Relaxed structures from a DFT study of these cases:
- Si on Ga's site with added H near the interface of SiO2 on the polar faces of GaN
- Si on Ga's site near the interface of SiO2 on the polar faces of GaN

They can include metastable forms and reference structures, such as a clean host or a free molecule. Learned potentials proposed many of the starting structures, and made any amorphous part.

A periodic cell (Ga78H7N75O73Si34, charge +2), relaxed in r2SCAN:
267
Lattice="11.4786 0 0 -0.4415 11.4701 0 0.483 -0.349 25.1699" pbc="T T T"
N 2.304 8.86 0.439
N 8.465 7.211 0.507
N 4.596 11.129 0.601
N 9.386 4.192 0.707
N 3.224 5.748 0.725
N 0.122 6.493 0.722
N 5.413 8.023 0.689
N 6.251 4.893 0.752
N 10.713 9.572 0.834
N 7.725 10.369 0.847
N 1.892 0.472 0.852
N 10.318 1.199 0.91
N 7.199 1.936 0.899
N 1.013 3.48 0.856
N 4.108 2.735 0.971
Ga 8.019 5.443 1.25
Ga 10.255 7.744 1.244
Ga 4.072 9.364 1.194
Ga 3.72 0.894 1.337
Ga 1.882 7.077 1.256
Ga 7.208 8.561 1.299
Ga 1.034 10.101 1.308
Ga 6.759 0.123 1.372
Ga 8.98 2.44 1.426
Ga 2.764 4.01 1.433
Ga 11.126 4.751 1.353
Ga 5 6.214 1.36
Ga 0.567 1.713 1.493
Ga 5.88 3.194 1.513
Ga 9.458 10.901 1.486
N 4.087 9.333 3.216
N 3.68 0.9 3.338
N 11.151 4.731 3.325
N 8.068 5.506 3.256
N 4.99 6.266 3.32
N 1.902 7.053 3.265
N 10.255 7.783 3.253
N 7.202 8.549 3.267
N 1.028 10.074 3.288
N 6.753 0.128 3.35
N 0.587 1.684 3.425
N 8.952 2.445 3.392
N 5.866 3.195 3.439
N 2.768 3.988 3.381
N 9.423 10.852 3.422
Ga 9.379 4.246 3.948
Ga 6.328 4.997 3.943
Ga 3.218 5.778 3.934
Ga 0.121 6.528 3.893
Ga 8.509 7.271 3.918
Ga 5.422 8.076 3.861
Ga 2.353 8.822 3.924
Ga 10.749 9.548 3.935
Ga 4.545 11.09 3.946
Ga 1.914 0.381 3.955
Ga 10.29 1.178 4.011
Ga 7.192 1.908 3.997
Ga 4.082 2.684 3.992
Ga 0.999 3.479 3.988
Ga 7.641 10.327 3.952
N 5.444 8.084 5.849
N 1.899 0.373 5.926
N 7.169 1.925 5.948
N 1 3.461 5.935
N 9.374 4.247 5.914
N 6.323 4.999 5.915
N 3.256 5.766 5.926
N 0.132 6.521 5.893
N 8.501 7.287 5.91
N 2.365 8.817 5.924
N 10.759 9.559 5.905
N 7.641 10.332 5.933
N 4.547 11.087 5.94
N 10.285 1.166 5.971
N 4.073 2.693 5.965
Ga 5.041 6.306 6.421
Ga 8.938 2.453 6.525
Ga 5.851 3.22 6.539
Ga 2.75 3.989 6.543
Ga 11.147 4.724 6.521
Ga 1.909 7.025 6.496
Ga 10.272 7.799 6.517
Ga 7.191 8.565 6.531
Ga 4.129 9.309 6.543
Ga 9.425 10.822 6.53
Ga 6.759 0.14 6.556
Ga 3.649 0.889 6.552
Ga 0.594 1.662 6.55
Ga 8.067 5.51 6.574
Ga 1.025 10.076 6.576
N 6.764 0.151 8.525
N 3.647 0.87 8.518
N 0.592 1.613 8.518
N 8.909 2.45 8.461
N 5.811 3.262 8.502
N 2.667 3.944 8.509
N 11.127 4.701 8.48
N 5.201 6.523 8.493
N 1.915 7.014 8.455
N 10.222 7.812 8.486
N 9.434 10.786 8.492
N 8.017 5.516 8.551
H 4.184 6.516 8.557
N 7.101 8.567 8.574
N 4.244 9.215 8.603
N 1.052 10.052 8.572
Ga 10.247 1.153 9.014
Ga 0.071 6.523 8.999
Ga 7.152 1.967 9.13
Ga 4.042 2.699 9.088
Ga 9.353 4.21 9.127
Ga 4.567 11.138 9.143
Ga 0.893 3.375 9.201
Ga 8.494 7.278 9.204
Si 5.53 8.14 9.192
Ga 2.347 8.756 9.186
Ga 10.755 9.539 9.222
Ga 7.68 10.38 9.176
Ga 1.91 0.372 9.251
Ga 6.282 4.977 9.252
Ga 2.727 5.582 9.401
N 10.222 1.175 10.889
N 0.232 6.509 10.864
N 3.971 2.751 10.967
N 5.493 8.062 10.993
N 7.11 1.967 11.078
N 9.338 4.202 11.063
N 2.38 8.773 11.129
N 7.74 10.375 11.113
N 4.539 11.148 11.118
N 0.874 3.408 11.224
N 6.199 4.961 11.235
N 3.169 5.729 11.19
N 8.502 7.267 11.165
N 1.93 0.398 11.299
N 10.79 9.474 11.261
Ga 4.128 9.348 11.466
Ga 11.083 4.831 11.616
Ga 6.807 0.175 11.719
Ga 0.413 1.543 11.747
Ga 8.915 2.409 11.67
Ga 10.345 7.583 11.695
Ga 9.539 10.905 11.692
Ga 3.748 1.037 11.787
Ga 5.705 3.11 11.752
Ga 8.01 5.447 11.773
Ga 2.682 3.916 11.874
Ga 4.912 6.259 11.913
Ga 1.851 7.015 11.881
Ga 7.292 8.627 11.856
Ga 1.088 10.038 11.95
O 10.594 6.059 13.034
O 10.981 0.341 13.179
O 4.875 2.037 13.215
O 6.634 -0.164 13.445
O 8.918 1.955 13.419
H 2.68 3.83 13.386
H 1.599 6.937 13.374
O 8.159 5.309 13.553
O 7.319 8.908 13.645
O 4.796 6.501 13.701
O 1.466 9.777 13.68
Si 9.583 5.579 14.245
Si 9.822 0.915 14.256
Si 7.058 10.338 14.397
O 8.518 11.068 14.683
Si 4.965 2.422 14.833
O 6.05 3.651 14.853
O 10.145 4.231 14.899
O 3.136 8.081 14.906
O 3.567 10.647 14.948
Si 2.39 9.515 14.967
Si 3.945 6.694 15.088
O 2.877 5.459 15.227
O 9.629 6.828 15.265
O 3.511 2.891 15.35
O 10.577 1.678 15.456
O 0.986 3.515 15.634
O 5.463 1.195 15.74
O 6.109 10.229 15.71
Si 10.899 3.212 15.91
Si 2.498 4.032 15.91
O 7.39 5.84 16.014
Si 4.748 11.079 15.988
Si 6.783 4.319 16.154
O 1.549 9.607 16.321
Si 8.529 6.954 16.44
O 4.813 6.786 16.483
O 8.202 8.534 16.636
O 7.907 3.29 16.674
O 10.51 9.885 16.845
O 5.621 4.45 17.28
O 10.353 3.381 17.437
O 2.597 4.18 17.485
Si 0.495 9.61 17.524
Si 9.033 9.66 17.484
O 4.233 10.806 17.489
O 8.113 10.981 17.658
Si 5.278 5.949 17.829
O 9.132 6.483 17.861
Si 8.824 3.212 18.024
O 0.53 8.174 18.292
O 0.903 10.807 18.552
O 6.612 6.447 18.65
O 8.595 1.826 18.798
Si 2.75 4.896 18.91
O 4.062 5.858 18.878
Si 4.886 -0.17 19.023
Si 8.018 0.328 18.973
Si 8.14 5.981 19.049
O 9.39 9.211 19.006
O 6.428 0.293 19.121
O 8.35 4.371 19.061
O 1.462 5.819 19.224
O 3.992 1.161 19.28
Si 0.991 7.321 19.597
O 2.937 3.669 19.922
O 4.046 10.053 20.005
Si 1.199 -0.116 20.08
O 2.261 8.077 20.246
O 1.641 1.43 20.282
Si 3.129 2.113 20.28
O 8.155 11.097 20.321
O 8.596 6.625 20.448
Si 9.434 10.117 20.361
O 10.705 11.101 20.517
O 11.227 7.163 20.646
Si 2.882 9.4 20.941
O 1.711 10.508 21.072
Si 9.762 7.377 21.287
O 9.449 8.959 21.477
O 3.952 2.209 21.67
O 5.356 0.053 22.314
O 3.256 8.947 22.469
Si 4.833 1.487 22.795
O 9.665 6.756 22.812
O 5.736 8.966 23.412
O 4.926 4.474 23.515
O 11.071 4.588 23.549
O 1.127 7.65 23.509
O 6.049 2.24 23.578
O 9.77 2.226 23.632
O 8.372 4.43 23.649
O 2.329 5.038 23.573
O 1.126 1.201 23.74
O 6.975 6.561 23.653
O 7.797 -0.24 23.807
O 4.276 6.916 23.805
O 8.319 8.633 23.845
Si 2.293 8.707 23.766
O 9.925 10.648 23.834
Ga 5.61 10.711 23.752
Ga 0.766 5.903 23.913
Si 8.534 7.044 23.928
O 1.635 10.2 23.885
O 3.71 1.028 23.951
Si 9.798 3.768 24.046
Ga 6.611 4.005 23.953
Ga 10.861 0.893 24.091
Si 3.78 5.386 24.088
Si 5.739 7.561 24.079
Si 8.453 10.171 24.238
Si 2.317 0.282 24.252
H 7.654 1.555 25.042
H 1.509 3.078 25.001
H 11.141 9.345 24.985
H 4.67 2.411 25.123

A periodic cell (Ga78H7N75O73Si34, charge +2), relaxed in r2SCAN:
267
Lattice="11.4786 0 0 -0.4415 11.4701 0 0.483 -0.349 25.1699" pbc="T T T"
N 2.306 8.86 0.442
N 8.465 7.207 0.512
N 4.598 11.128 0.602
N 9.386 4.194 0.711
N 6.252 4.891 0.749
N 3.222 5.747 0.722
N 0.123 6.492 0.722
N 5.415 8.021 0.689
N 10.713 9.572 0.834
N 7.729 10.366 0.848
N 1.891 0.473 0.85
N 10.319 1.197 0.91
N 7.2 1.94 0.899
N 1.014 3.481 0.857
N 4.111 2.74 0.97
Ga 10.256 7.743 1.244
Ga 4.076 9.362 1.195
Ga 3.72 0.898 1.327
Ga 8.016 5.441 1.258
Ga 1.883 7.076 1.256
Ga 7.209 8.558 1.3
Ga 1.033 10.102 1.306
Ga 6.765 0.125 1.362
Ga 8.982 2.44 1.426
Ga 2.765 4.012 1.436
Ga 11.127 4.752 1.355
Ga 4.999 6.209 1.357
Ga 0.567 1.714 1.493
Ga 5.882 3.198 1.52
Ga 9.46 10.9 1.489
N 4.097 9.33 3.223
N 6.762 0.133 3.34
N 3.676 0.906 3.329
N 11.152 4.733 3.328
N 8.06 5.504 3.265
N 4.986 6.258 3.311
N 1.903 7.058 3.264
N 10.257 7.783 3.253
N 7.205 8.544 3.268
N 1.026 10.078 3.287
N 0.588 1.687 3.425
N 8.957 2.446 3.391
N 5.869 3.2 3.445
N 2.769 3.993 3.382
N 9.423 10.853 3.427
Ga 9.379 4.247 3.949
Ga 3.219 5.784 3.945
Ga 0.124 6.53 3.894
Ga 8.513 7.267 3.921
Ga 5.43 8.051 3.86
Ga 2.352 8.828 3.912
Ga 10.748 9.547 3.937
Ga 7.639 10.322 3.949
Ga 4.551 11.105 3.917
Ga 1.913 0.385 3.954
Ga 10.293 1.18 4.013
Ga 7.197 1.912 3.994
Ga 4.084 2.69 3.991
Ga 1.003 3.482 3.991
Ga 6.318 5.005 3.968
N 5.457 8.041 5.848
N 1.895 0.376 5.929
N 7.178 1.927 5.944
N 1.006 3.464 5.936
N 9.375 4.248 5.913
N 6.301 5.013 5.94
N 3.236 5.782 5.926
N 0.136 6.529 5.894
N 8.51 7.278 5.91
N 2.379 8.843 5.923
N 10.758 9.558 5.912
N 7.634 10.319 5.933
N 4.559 11.117 5.909
N 10.291 1.166 5.975
N 4.075 2.697 5.96
Ga 4.178 9.328 6.415
Ga 6.768 0.145 6.546
Ga 3.645 0.898 6.541
Ga 8.944 2.456 6.524
Ga 5.856 3.22 6.541
Ga 11.151 4.727 6.513
Ga 4.997 6.293 6.542
Ga 1.906 7.055 6.499
Ga 10.274 7.794 6.525
Ga 7.196 8.542 6.533
Ga 9.417 10.825 6.522
Ga 0.598 1.674 6.562
Ga 2.755 4.001 6.552
Ga 8.061 5.504 6.578
Ga 1.021 10.082 6.573
N 6.751 0.14 8.515
N 3.631 0.868 8.508
N 0.612 1.661 8.533
N 8.913 2.443 8.459
N 5.832 3.245 8.5
N 2.736 4.035 8.507
N 11.133 4.685 8.47
N 1.911 7.051 8.457
N 10.242 7.796 8.498
H 3.542 8.72 8.513
N 4.43 9.221 8.508
N 9.385 10.809 8.486
N 8.032 5.495 8.553
N 5.039 6.418 8.585
N 7.114 8.5 8.576
N 0.958 10.098 8.588
Ga 10.262 1.175 9.014
Ga 0.098 6.462 9.001
Ga 7.16 1.958 9.127
Ga 4.048 2.72 9.064
Ga 9.365 4.195 9.129
Ga 4.558 11.168 9.137
Ga 0.984 3.453 9.194
Ga 6.28 4.979 9.245
Ga 3.215 5.789 9.206
Ga 8.517 7.245 9.21
Si 5.562 7.987 9.189
Ga 10.642 9.561 9.226
Ga 7.642 10.354 9.171
Ga 1.898 0.402 9.272
Ga 1.818 8.663 9.421
N 10.23 1.18 10.89
N 3.983 2.74 10.944
N 0.234 6.536 10.868
N 5.493 8.039 10.99
N 7.117 1.95 11.074
N 9.353 4.198 11.067
N 3.219 5.764 11.115
N 7.733 10.364 11.106
N 4.526 11.133 11.1
N 0.898 3.431 11.218
N 6.214 4.944 11.244
N 8.504 7.258 11.171
N 2.34 8.782 11.208
N 1.926 0.404 11.323
N 10.776 9.481 11.269
Ga 4.124 9.327 11.405
Ga 11.097 4.837 11.615
Ga 6.801 0.162 11.713
Ga 0.419 1.577 11.733
Ga 8.916 2.408 11.671
Ga 5.712 3.103 11.737
Ga 10.34 7.583 11.707
Ga 9.525 10.917 11.697
Ga 3.749 1.045 11.788
Ga 2.719 3.972 11.801
Ga 8.016 5.434 11.777
Ga 4.915 6.234 11.936
Ga 1.881 6.934 11.887
Ga 7.288 8.616 11.855
Ga 1.043 10.078 12.034
O 10.602 6.057 13.038
O 10.976 0.33 13.179
O 4.876 2.021 13.202
H 2.769 3.929 13.321
O 6.621 -0.182 13.436
O 8.914 1.943 13.418
H 1.637 6.849 13.38
O 8.167 5.3 13.557
O 7.32 8.9 13.643
O 4.817 6.482 13.726
O 1.4 9.756 13.746
Si 9.59 5.57 14.248
Si 9.818 0.904 14.257
Si 7.048 10.327 14.394
O 8.505 11.061 14.683
Si 4.96 2.414 14.82
O 6.05 3.638 14.845
O 10.149 4.218 14.896
O 3.141 8.072 14.895
O 3.546 10.639 14.949
Si 2.381 9.496 14.993
Si 3.951 6.687 15.099
O 2.877 5.458 15.249
O 3.504 2.886 15.326
O 9.635 6.814 15.272
O 10.576 1.666 15.455
O 0.986 3.506 15.632
O 5.452 1.187 15.73
O 6.095 10.22 15.705
Si 10.9 3.2 15.91
Si 2.499 4.022 15.909
O 7.388 5.833 16.012
Si 4.735 11.072 15.984
Si 6.78 4.31 16.146
Si 8.529 6.942 16.441
O 1.573 9.57 16.366
O 4.812 6.79 16.497
O 8.203 8.523 16.634
O 7.904 3.283 16.67
O 10.516 9.867 16.843
O 5.616 4.444 17.27
O 10.35 3.369 17.434
O 2.6 4.15 17.487
Si 0.492 9.592 17.543
Si 9.036 9.648 17.482
O 4.223 10.801 17.485
O 8.116 10.969 17.653
Si 5.276 5.939 17.833
O 9.128 6.472 17.863
Si 8.821 3.2 18.02
O 0.515 8.16 18.316
O 0.891 10.798 18.562
O 6.61 6.43 18.657
O 8.589 1.813 18.792
Si 2.747 4.876 18.908
O 4.059 5.838 18.88
Si 4.881 -0.182 19.022
Si 8.016 0.314 18.968
O 9.393 9.204 19.004
O 6.425 0.275 19.115
O 8.349 4.356 19.06
Si 8.139 5.966 19.052
O 1.46 5.802 19.22
O 3.99 1.149 19.286
Si 0.991 7.3 19.609
O 2.929 3.655 19.927
O 4.04 10.04 20.002
Si 1.192 -0.129 20.092
O 1.641 1.414 20.295
Si 3.127 2.1 20.287
O 2.264 8.055 20.254
O 8.151 11.083 20.317
Si 9.431 10.105 20.363
O 8.598 6.608 20.452
O 10.699 11.093 20.53
O 11.231 7.139 20.663
Si 2.88 9.384 20.942
O 1.705 10.487 21.075
Si 9.763 7.362 21.292
O 9.448 8.943 21.475
O 3.953 2.203 21.674
O 5.358 0.049 22.315
O 3.259 8.941 22.471
Si 4.836 1.483 22.798
O 9.666 6.747 22.818
O 5.74 8.962 23.41
O 4.926 4.47 23.515
O 1.128 7.649 23.513
O 6.052 2.237 23.579
O 9.769 2.224 23.638
O 8.374 4.427 23.648
O 11.074 4.583 23.552
O 2.329 5.037 23.568
O 1.127 1.198 23.737
O 6.975 6.557 23.655
O 7.799 -0.245 23.811
O 4.277 6.913 23.805
O 8.323 8.627 23.847
Si 2.296 8.705 23.768
O 9.927 10.645 23.832
Ga 5.612 10.706 23.751
Ga 0.766 5.901 23.913
Si 8.534 7.039 23.932
O 1.638 10.198 23.886
O 3.713 1.025 23.954
Si 9.799 3.767 24.049
Ga 6.612 4.003 23.953
Ga 10.862 0.891 24.09
Si 3.779 5.384 24.086
Si 5.74 7.558 24.079
Si 8.456 10.166 24.238
Si 2.317 0.28 24.251
H 7.653 1.566 25.041
H 1.509 3.081 25.002
H 11.14 9.345 24.986
H 4.677 2.422 25.124

A periodic cell (Ga78H7N75O73Si34, charge +2), relaxed in r2SCAN:
267
Lattice="11.4786 0 0 -0.4415 11.4701 0 0.483 -0.349 25.1699" pbc="T T T"
N 2.316 8.863 0.432
N 8.475 7.214 0.514
N 4.607 11.137 0.6
N 9.397 4.2 0.711
N 6.264 4.9 0.749
N 3.234 5.753 0.724
N 0.132 6.498 0.724
N 5.427 8.03 0.686
N 1.906 0.483 0.846
N 10.726 9.58 0.827
N 10.329 1.206 0.909
N 7.212 1.947 0.901
N 1.026 3.489 0.855
N 7.737 10.374 0.851
N 4.126 2.745 0.972
Ga 10.268 7.752 1.244
Ga 4.085 9.369 1.191
Ga 3.734 0.905 1.337
Ga 8.029 5.448 1.261
Ga 1.894 7.082 1.255
Ga 7.217 8.565 1.307
Ga 1.047 10.109 1.299
Ga 6.772 0.134 1.368
Ga 8.994 2.449 1.432
Ga 2.778 4.017 1.436
Ga 11.137 4.758 1.359
Ga 5.012 6.22 1.359
Ga 0.579 1.723 1.49
Ga 5.895 3.208 1.521
Ga 9.473 10.908 1.485
N 4.105 9.338 3.212
N 6.77 0.142 3.345
N 3.694 0.912 3.334
N 11.163 4.74 3.33
N 8.075 5.511 3.267
N 5.001 6.272 3.314
N 1.913 7.063 3.259
N 10.267 7.792 3.25
N 7.211 8.554 3.276
N 1.038 10.088 3.277
N 0.601 1.699 3.422
N 8.97 2.457 3.397
N 5.884 3.212 3.447
N 2.783 3.998 3.382
N 9.439 10.864 3.421
Ga 1.925 0.394 3.946
Ga 3.233 5.791 3.938
Ga 0.134 6.538 3.894
Ga 8.524 7.275 3.923
Ga 5.43 8.07 3.875
Ga 2.363 8.835 3.909
Ga 10.761 9.556 3.932
Ga 7.657 10.336 3.944
Ga 4.561 11.099 3.931
Ga 10.308 1.189 4.013
Ga 7.209 1.922 3.998
Ga 4.099 2.698 3.993
Ga 1.015 3.493 3.993
Ga 9.392 4.258 3.959
Ga 6.332 5.018 3.969
N 1.91 0.392 5.916
N 1.02 3.48 5.942
N 9.389 4.264 5.929
N 6.317 5.027 5.942
N 3.256 5.783 5.915
N 0.142 6.533 5.888
N 8.521 7.286 5.913
N 5.448 8.07 5.866
N 2.371 8.841 5.897
N 10.77 9.565 5.902
N 7.661 10.339 5.922
N 4.568 11.102 5.918
N 10.311 1.179 5.977
N 7.195 1.939 5.951
N 4.097 2.707 5.964
Ga 6.78 0.148 6.534
Ga 3.667 0.899 6.525
Ga 8.966 2.467 6.53
Ga 5.878 3.238 6.544
Ga 2.773 4.01 6.547
Ga 11.166 4.744 6.532
Ga 5.011 6.308 6.529
Ga 1.916 7.052 6.489
Ga 10.289 7.802 6.527
Ga 7.207 8.565 6.505
Ga 4.136 9.324 6.506
Ga 9.444 10.834 6.525
Ga 0.62 1.687 6.557
Ga 8.069 5.517 6.595
Ga 1.035 10.095 6.559
N 1.94 7.053 8.431
N 6.796 0.155 8.503
N 3.67 0.873 8.488
N 0.647 1.681 8.538
N 8.954 2.464 8.468
N 5.862 3.273 8.514
N 2.768 4.04 8.515
N 11.163 4.718 8.5
N 10.255 7.802 8.498
N 7.104 8.547 8.526
N 4.251 9.243 8.547
N 9.461 10.808 8.49
N 8.03 5.508 8.587
N 5.063 6.458 8.584
N 1.058 10.087 8.556
Ga 10.301 1.181 9.013
Ga 4.08 2.705 9.023
Ga 0.165 6.527 9.014
Ga 7.197 1.968 9.104
Ga 9.39 4.224 9.147
Si 5.498 8.1 9.06
Ga 2.359 8.783 9.13
Ga 7.699 10.369 9.141
Ga 4.595 11.145 9.096
Ga 1.934 0.395 9.233
Ga 1.008 3.473 9.176
Ga 3.248 5.825 9.163
Ga 8.513 7.276 9.196
Ga 10.772 9.54 9.204
Ga 6.263 5.016 9.283
N 10.28 1.197 10.893
N 4.016 2.691 10.909
N 0.24 6.519 10.884
N 5.572 8.225 10.886
N 7.174 1.925 11.051
N 9.366 4.21 11.093
N 3.236 5.772 11.074
N 2.397 8.785 11.088
N 7.789 10.38 11.087
N 4.574 11.155 11.076
H 5.346 7.284 11.202
N 8.507 7.253 11.169
N 10.804 9.475 11.247
N 1.951 0.386 11.302
N 0.942 3.428 11.337
N 6.168 4.905 11.347
Ga 4.116 9.384 11.425
Ga 2.765 3.957 11.63
Ga 6.845 0.147 11.689
Ga 8.956 2.409 11.67
Ga 5.759 3.007 11.709
Ga 11.11 4.855 11.655
Ga 10.358 7.587 11.692
Ga 9.579 10.92 11.672
Ga 3.763 1.003 11.756
Ga 0.458 1.544 11.767
Ga 8 5.437 11.807
Ga 1.91 6.995 11.793
Ga 7.368 8.656 11.848
Ga 1.097 10.018 11.932
Ga 4.649 5.566 12.437
H 3.62 4.241 13.072
O 10.602 6.078 13.073
O 10.981 0.326 13.192
O 4.883 1.986 13.184
H 1.76 6.88 13.306
O 6.627 -0.18 13.415
O 8.911 1.935 13.415
O 8.159 5.31 13.585
O 7.311 8.903 13.636
O 1.448 9.702 13.659
O 4.777 6.581 13.897
Si 9.809 0.894 14.257
Si 9.584 5.58 14.271
Si 7.038 10.332 14.386
O 8.492 11.058 14.691
Si 4.923 2.397 14.796
O 5.985 3.649 14.858
O 10.138 4.22 14.913
O 3.535 10.608 14.923
Si 2.321 9.516 14.992
O 3.005 8.055 15.098
O 3.434 2.874 15.22
O 2.823 5.427 15.272
Si 3.853 6.703 15.257
O 9.593 6.805 15.316
O 10.548 1.657 15.467
O 5.397 1.184 15.729
O 0.951 3.484 15.68
O 6.071 10.226 15.688
Si 10.859 3.187 15.931
Si 2.469 3.98 15.927
O 7.31 5.838 16.032
Si 4.703 11.06 15.972
Si 6.727 4.308 16.169
O 1.448 9.743 16.308
Si 8.467 6.928 16.465
O 7.862 3.284 16.676
O 4.705 6.771 16.65
O 8.127 8.503 16.657
O 10.419 9.881 16.847
O 5.575 4.416 17.305
O 10.302 3.348 17.453
O 2.656 4.079 17.498
Si 0.412 9.644 17.522
Si 8.951 9.639 17.497
O 4.185 10.794 17.471
O 8.011 10.944 17.67
Si 5.225 5.881 17.937
O 9.064 6.451 17.885
Si 8.772 3.178 18.033
O 0.504 8.192 18.261
O 0.791 10.829 18.57
O 6.563 6.384 18.734
O 8.532 1.788 18.793
Si 2.683 4.823 18.927
Si 4.803 -0.173 19.01
Si 7.933 0.3 18.985
O 4.03 5.73 19.001
O 9.33 9.196 19.013
O 6.341 0.3 19.133
O 8.312 4.326 19.086
O 1.4 5.793 19.109
Si 8.104 5.935 19.091
O 3.893 1.151 19.252
Si 0.961 7.296 19.541
O 2.748 3.611 19.965
O 3.955 10.055 19.989
Si 1.111 -0.171 20.124
O 2.266 7.99 20.193
Si 3.062 2.071 20.313
O 8.061 11.055 20.329
O 1.605 1.342 20.405
Si 9.356 10.095 20.374
O 8.587 6.575 20.48
O 10.606 11.102 20.546
O 11.209 7.153 20.611
Si 2.824 9.33 20.914
O 1.582 10.355 21.058
Si 9.757 7.354 21.29
O 9.409 8.928 21.477
O 3.979 2.207 21.638
O 5.346 0.049 22.322
O 3.239 8.894 22.431
Si 4.846 1.498 22.787
O 9.685 6.755 22.823
O 5.731 8.97 23.407
O 4.929 4.466 23.52
O 1.114 7.665 23.522
O 6.074 2.246 23.554
O 9.777 2.231 23.636
O 8.386 4.438 23.649
O 11.085 4.587 23.551
O 2.337 5.054 23.567
O 6.986 6.564 23.65
O 1.131 1.198 23.735
O 7.806 -0.243 23.806
O 4.292 6.915 23.804
Si 2.302 8.704 23.759
O 9.932 10.648 23.832
Ga 5.618 10.715 23.755
O 3.713 1.075 23.944
Ga 0.771 5.91 23.919
Si 8.545 7.043 23.935
O 8.325 8.631 23.854
O 1.691 10.216 23.868
Si 9.809 3.773 24.05
Ga 6.623 4.011 23.952
Ga 10.867 0.896 24.091
Si 3.789 5.389 24.089
Si 5.752 7.566 24.077
Si 2.336 0.299 24.249
Si 8.462 10.17 24.242
H 7.667 1.572 25.043
H 1.52 3.093 24.999
H 11.148 9.348 24.979
H 4.684 2.423 25.125
